Computed values

Calculations on the cleavage of the Si–Ge bond by aqueous HF2⁻ in the Si(GeH3)(SiH3)(OH)-GeH3 cluster model of SiGe (3 further explicit waters, etchant at 1 mol/L, associative path) with r²SCAN-D4/SMD//B3LYP-D4 (remark: this method missed its lab check; the change with temperature is unreliable; ωB97M-V's barriers for Ge and SiGe are far above those from measured etch rates) yield a log10 of the Eyring rate per bond in s⁻¹ (80 °C, 1 mol/L of etchant) of 3.0.
With hybrid DFT (HSE06), we obtain for S on C's site next to Ti on Si's site in 4H-SiC (space group P63mc) (4H polytype, charge +1, spin 1/2, on the quasi-cubic site of C and the quasi-cubic site of Si, about Cs symmetry, nucleus: Ti with 4 C at 1.97 to 2.40 Å, 1 S at 2.39 Å and 1 Si at 2.64 Å, part of the defect and with the most spin) (remark: transition-metal guests' couplings missed their lab check; not fully relaxed; much of the isotropic part may be the PAW potential's error; the orbital term is left out, and may be large) a principal ⁴⁷Ti hyperfine value (smallest in size) of 21.9 MHz, a principal ⁴⁷Ti hyperfine value (middle in size) of 21.9 MHz, a principal ⁴⁷Ti hyperfine value (largest in size) of 57.9 MHz and a core-polarization part of the isotropic ⁴⁷Ti hyperfine coupling of 42.9 MHz.